Computed values

crystal & space group & case & theory & remark & result \\
\hline
hexagonal OsRe$_{3}$ & P6$_{3}$/mmc & - & DFT-r2SCAN & - & formation energy -0.07 eV per atom \\
LiMgPtP & F-43m & - & DFT-r2SCAN & - & net spin moment 0.00 μ_B/atom \\
monoclinic RbB$_{2}$F$_{7}$ & P2/c & - & r²SCAN+rVV10 & without LO-TO splitting & highest phonon wavenumber at q = 0 (without LO–TO splitting) 1255 cm^-1 \\
CsCu4S3 & P4/mmm & element: Cu & r²SCAN, harmonic & - & RMS displacement of Cu along one axis at 298 K (r2SCAN) 0.152 Å \\
cubic barium calcium tungstate & - & carriers: both & a calculation of masses (PBEsol's bands fitted to HSE06's, with spin-orbit coupling only for holes) & - & HSE06 electron effective mass along the lightest direction 0.84 m₀; largest principal electron effective mass (HSE06) 0.84 m₀; conduction-band DOS effective mass from HSE06 2.16 m₀; assured electron density-of-states effective mass (HSE06) 2.16 m₀; HSE06 conduction-band complexity factor 4.1; assured Fermi surface complexity factor for electrons from HSE06 4.1 \\
tetragonal Pd$_{5}$Ti$_{3}$ & P4/mmm & - & DFT-r2SCAN & - & crystallographic density D$_{x}$ 9.13 g/cc; energy above the convex hull of competing phases -1 meV/atom; E$_{coh}$ per atom 4.95 eV per atom; total density of states (TDOS) at E$_{F}$ 0.57 per eV per atom \\
rhombohedral PbSrS$_{2}$ & R$\bar{3}$m & - & DFT-HSE06 & - & theoretical E$_{g}$^dir 2.46 eV; theoretical electronic band gap E$_{g}$ with SOC included 2.05 eV \\
LiCa2SiN3 & C2/m & - & DFT-r2SCAN & without LO-TO splitting & highest phonon wavenumber at q = 0 (without LO–TO splitting) 889 cm^-1 \\
As1 Ba3 Br3 & Pmmm & - & r²SCAN+rVV10 & - & formation energy -2.13 eV per atom \\
Cs2YF5 & P4/mmm & - & r²SCAN, an upper bound & - & polar well depth 0.0 meV/atom; polarisation reversal barrier 0.0 meV/atom \\
Zr3CN2 & P-3m1 & - & DFT-r2SCAN & - & crystallographic density D$_{x}$ 6.99 g/cc; energy above the convex hull of competing phases 14 meV/atom; E$_{coh}$ per atom 7.37 eV per atom; total density of states (TDOS) at E$_{F}$ 0.30 per eV per atom \\
monoclinic Zn$_{4}$AgTe$_{4}$Br & Cm & - & r²SCAN+rVV10 & - & formation energy -0.50 eV per atom \\
rhombohedral nickel trifluoride & R$\bar{3}$ & - & a learned potential, quasi-harmonic to first order, on a structure that the potential relaxed and DFT didn't & - & mean linear thermal expansivity at 300 K calculated with a machine-learned force field (MLFF) 17.1 ×10⁻⁶ K⁻¹; average Grüneisen parameter at 300 K from a machine-learning potential 0.87; thermal pressure coefficient αK_T at 300 K (MLIP) 2.66 MPa/K; MLIP-predicted coefficient of thermal expansion α$_{a}$ at 300 K 22.3 ×10⁻⁶ K⁻¹; linear thermal expansion coefficient along the b axis at 300 K from a machine-learned potential 22.3 ×10⁻⁶ K⁻¹; thermal expansion coefficient along the c axis at 300 K from a machine-learned potential 6.6 ×10⁻⁶ K⁻¹ \\
monoclinic Be$_{2}$MgCl$_{6}$ & C2/c & - & r²SCAN+rVV10 & - & cell volume per atom 20.2 Å³ per atom \\
orthorhombic AgMoO$_{6}$As & Pca2$_{1}$ & - & r²SCANh & - & formation energy -1.42 eV per atom \\
cubic AlAg$_{2}$LiF$_{6}$ & Fm$\bar{3}$m & - & DFT-HSE06 & - & theoretical electronic band gap 4.35 eV \\